DFT results

chlorine-passivated silicon (001) 2×1 surface having SB steps with rebonded edge atoms, reaction GeH4(g) + Cl* → GeH3* + HCl(g) (exchange with a surface group; the two bonds swap partners) at a surface Si atom that is rebonded to a step, 4.73 nm² cell | ωB97M-V//r²SCAN+rVV10 (remark: not checked against measurements) | reactant adsorption energy (negative if bound) -0.32 eV | reaction energy from separated reactants to separated products 0.45 eV | energy change from separated reactants to products still adsorbed on the surface 0.35 eV | desorption energy of the volatile product 0.10 eV
SiO2(101) surface (α-cristobalite) bearing 4.9 OH/nm² as single silanols, reaction O-AlMeCl* + NH3 → O-AlCl(NH2)* + CH4 (co-reactant's ligand exchange; following O-H* + AlMe2Cl → O-AlMeCl* + CH4; the grafted Al is bonded to one O and one OH of the surface), 1.63 nm² cell | RPBE//r²SCAN+rVV10 (remark: not checked against measurements) | reactant adsorption energy (negative if bound) -1.00 eV | reaction energy from separated reactants to separated products -0.80 eV | reaction energy from separated reactants to separated products, best site found -0.93 eV | energy change from separated reactants to products still adsorbed on the surface -0.71 eV | desorption energy of the volatile product -0.09 eV
H-covered Si(001)-2×1, reaction Si2H6(g) + H* → SiH3* + SiH4(g) (exchange with a surface group; the molecule's Si atom gives one of its own H atoms to the leaving group, and takes the surface's) at a surface Ge atom next to Si, 2.36 nm² cell | HSE06-D3(BJ)//r²SCAN+rVV10 (remark: not checked against measurements) | reactant adsorption energy (negative if bound) -0.53 eV | reaction energy from separated reactants to separated products -0.50 eV | energy change from separated reactants to products still adsorbed on the surface -0.73 eV | desorption energy of the volatile product 0.23 eV
hydroxylated anatase TiO2(001) with 4.7 terminal OH/nm², reaction O-H* + TiCl4 → O-TiCl3* + HCl (first ligand exchange), 1.28 nm² cell | HSE06-D3(BJ)//r²SCAN+rVV10 (remark: not checked against measurements; a more strongly bound state lies off this path) | reactant adsorption energy (negative if bound) -1.03 eV
hydroxylated wurtzite ZnO(10-10), with 3.0 terminal OH, 3.0 bridging OH and 3.0 H2O per nm², reaction O-H* + ZrCl4 → O-ZrCl3* + HCl (first ligand exchange), 1.34 nm² cell | r²SCAN+rVV10 (remark: not checked against measurements; other bonds change too) | reactant adsorption energy (negative if bound) -2.27 eV | reaction energy from separated reactants to separated products -1.03 eV | energy change from separated reactants to products still adsorbed on the surface -1.11 eV | desorption energy of the volatile product 0.08 eV
bare bixbyite Y2O3(111) surface, ligand transfer O* + SOCl2 → O-SOCl* + Cl*, which hands Cl to a top Y atom (originally bonded to 5 O), 1.94 nm² cell | ωB97M-V//r²SCAN+rVV10 (remark: not checked against measurements) | reactant adsorption energy before reaction (negative means binding) -1.23 eV | reaction energy relative to the separated reactants -2.14 eV
hydroxylated m-HfO2(-111) with 2.3 terminal and 2.3 bridging OH groups per nm², reaction Mo(CO)6 → Mo(CO)5* + CO (neutral ligand's displacement), 1.31 nm² cell | r²SCAN+rVV10 (remark: not checked against measurements; a more strongly bound state lies off this path) | reactant adsorption energy (negative if bound) -0.94 eV
otherwise adsorbate-free GaN(11-20) surface, reaction H2(g) + C2H5* → H* + C2H6(g) (exchange with a surface group; the molecule's H atom bonds to the surface group's C atom, and the rest of the molecule stays on the surface) at a surface Ga atom, a neighbouring N bears H, 1.14 nm² cell | rev-vdW-DF2//r²SCAN+rVV10 (remark: not checked against measurements) | reactant adsorption energy (negative if bound) -0.10 eV | reaction energy from separated reactants to separated products -0.07 eV | energy change from separated reactants to products still adsorbed on the surface -0.36 eV | desorption energy of the volatile product 0.29 eV
amorphous InGaZnO4 with 6.9×10¹⁴ OH/cm², reaction O-Zr(NMe2)3* + H2O → O-Zr(NMe2)2(OH)* + HNMe2 (co-reactant's ligand exchange; following O-H* + Zr(NMe2)4 → O-Zr(NMe2)3* + HNMe2; the grafted Zr is bonded to one O and one OH of the surface), 1.16 nm² cell | RPBE//r²SCAN+rVV10 (remark: not checked against measurements; one patch of a glass that a learned potential made) | reactant adsorption energy (negative if bound) -0.67 eV | reaction energy from separated reactants to separated products -1.48 eV | energy change from separated reactants to products still adsorbed on the surface -0.77 eV | desorption energy of the volatile product -0.71 eV
fluorinated β-Ga2O3(010), with 11.6 F per nm², ligand transfer F* + Al(CH3)3 → CH3* + AlF(CH3)2, which hands CH3 to a top Ga atom (originally bonded to 3 F and 2 O; already with 1 CH3 in place of as many F), 1.37 nm² cell | rev-vdW-DF2//r²SCAN+rVV10 (remark: not checked against measurements; a ligand has nearly transferred in the adsorbed state; the surface is metastable, as it has a lower form) | reactant adsorption energy before reaction (negative means binding) -1.87 eV
Si(001)-2×1 with H background coverage around the reaction site and one Ga surface atom at the nearest like site not bonded to that site, reaction SiH2Cl2(g) → SiH2Cl* + Cl* (dissociative adsorption) at the two atoms of one dimer (bare Si and bare Si), no H on Ga, 2.36 nm² cell | HSE06-D3(BJ)//r²SCAN+rVV10 (remark: not checked against measurements) | reactant adsorption energy (negative if bound) -0.66 eV | reaction energy from separated reactants to product -2.61 eV
H-terminated GaN(0001) apart from the reaction site, reaction NH3(g) + CH3* → NH2* + CH4(g) (exchange with a surface group; the molecule's H atom bonds to the surface group's C atom, and the rest of the molecule stays on the surface) at a surface In atom next to Ga, H on three top atoms in four, a neighbouring Ga bears H, 1.05 nm² cell | r²SCAN+rVV10 (remark: not checked against measurements) | reactant adsorption energy (negative if bound) -1.92 eV | reaction energy from separated reactants to separated products -0.93 eV | energy change from separated reactants to products still adsorbed on the surface -1.26 eV | desorption energy of the volatile product 0.34 eV
uncovered Si0.25Ge0.75(001) growth surface with 2×1 surface symmetry, reaction Si2H6(g) → Si2H5* + H* (dissociative adsorption) at the two atoms of one dimer (bare Si and bare Si), 2.51 nm² cell | r²SCAN+rVV10 (remark: not checked against measurements; one random arrangement of the alloy) | reactant adsorption energy (negative if bound) -0.51 eV | reaction energy from separated reactants to product -2.47 eV
fluorinated monoclinic ZrO2(-111), with 18.0 F per nm², etch step *ZrF5 + HCl(g) → *ZrF5-Cl + H (on 1 O) (HCl splitting its H-Cl bond), 1.33 nm² cell | r²SCAN+rVV10 (remark: not checked against measurements; the surface is metastable, as it has a lower form) | E_ads of the reactant (negative if bound) -0.38 eV
O-precovered Mo(110) (0.5 ML, 3-fold hollows, 2×1 overlayer), reaction ZnEt2 → ZnEt* + Et* (dissociative adsorption), 1.12 nm² cell | RPBE//r²SCAN+rVV10 (remark: not checked against measurements) | reactant adsorption energy (negative if bound) 0.48 eV | reaction energy from separated reactants to product -0.23 eV
clean Si(001)-2×1 with one P atom just underneath the site, reaction GeH4(g) → GeH3* + H* (dissociative adsorption) at the two atoms of one dimer (bare Si and bare Si), 2.36 nm² cell | HSE06-D3(BJ)//r²SCAN+rVV10 (remark: not checked against measurements; its electronic state is in doubt) | reactant adsorption energy (negative if bound) -0.54 eV | reaction energy from separated reactants to product -2.57 eV
hydroxylated (0001) slab of hexagonal La2O3 bearing 10.0 OH per square nanometer of surface, reaction OH* + EtSH → SEt* + H2O (surface group's replacement), 1.20 nm² cell | r²SCAN+rVV10 (remark: not checked against measurements) | reactant adsorption energy (negative if bound) -0.56 eV
hydroxylated α-Al2O3(0001), with 15.3 bridging OH per nm², reaction O-AlMe2* + O3 → O-AlMe(OOOMe)* (oxidant's insertion; following O-H* + AlMe3 → O-AlMe2* + CH4; the grafted Al is bonded to one O and one OH of the surface), 1.37 nm² cell | HSE06-D3(BJ)//r²SCAN+rVV10 (remark: not checked against measurements; its electronic state is in doubt; the surface has already gained unpaired spins) | reactant adsorption energy (negative if bound) -1.31 eV
chlorine-passivated germanium (110) surface, reaction H2(g) + Cl* → H* + HCl(g) (exchange with a surface group; the two bonds swap partners) at a surface Ge atom, 1.36 nm² cell | RPBE//r²SCAN+rVV10 (remark: not checked against measurements; includes the strain of a crowded layer) | reactant adsorption energy (negative if bound) -0.03 eV | reaction energy from separated reactants to separated products -0.25 eV | energy change from separated reactants to products still adsorbed on the surface -0.18 eV | desorption energy of the volatile product -0.07 eV
H-terminated 4H-SiC(0001) (one H per surface Si atom), etch step (*C)3SiH + H2O(g) → (*C)2SiH(OH) + *CH (H2O breaking the Si-C back bond), 0.98 nm² cell | RPBE//r²SCAN+rVV10 (remark: not checked against measurements; on the hexagonally stacked one of this polytype's two terraces) | E_ads of the reactant (negative if bound) 0.05 eV | product energy relative to the separated reactants 1.55 eV
H-terminated In0.5Ga0.5P(001)-(2×2), reaction SiH4(g) + H* → SiH3* + H2(g) (exchange with a surface group; the molecule's H atom bonds to the surface group's H atom, and the rest of the molecule stays on the surface) at a surface P atom, one H on each dimer, 1.28 nm² cell | rev-vdW-DF2//r²SCAN+rVV10 (remark: not checked against measurements; one random arrangement of the alloy) | reactant adsorption energy (negative if bound) -0.26 eV | reaction energy from separated reactants to separated products 0.09 eV | energy change from separated reactants to products still adsorbed on the surface 0.02 eV | desorption energy of the volatile product 0.07 eV
bare rutile SnO2(110), etch step CH3Cl(g) → CH3 (on 1 O) + Cl (on 1 Sn) (CH3Cl breaking its C-Cl bond), 1.29 nm² cell | rev-vdW-DF2//r²SCAN+rVV10 (remark: not checked against measurements; sensitive to the slab's thickness) | E_ads of the reactant (negative if bound) -0.85 eV | product energy relative to the separated reactants -1.87 eV
fluorinated In2O3(111) surface of the bixbyite phase at a F coverage of 3.4 nm⁻², ligand transfer F* + Si(CH3)3(NMe2) → NMe2* + SiF(CH3)3, which hands NMe2 to a top In atom (originally bonded to 3 O and 3 F), 1.78 nm² cell | RPBE//r²SCAN+rVV10 (remark: not checked against measurements) | reactant adsorption energy before reaction (negative means binding) 0.55 eV | reaction energy with products still adsorbed, relative to the separated reactants 1.78 eV | energy change of reaction at infinite separation of reactants and products, using the lowest-energy form of the surface found 0.12 eV
β-Si3N4(10-10) (clean surface), etch step CHF3(g) → CHF2 (on 1 N) + F (on 1 Si), with the surface's N-Si parted (CHF3 breaking its C-F bond), 1.32 nm² cell | RPBE//r²SCAN+rVV10 (remark: not checked against measurements) | E_ads of the reactant (negative if bound) -0.03 eV | product energy relative to the separated reactants -3.67 eV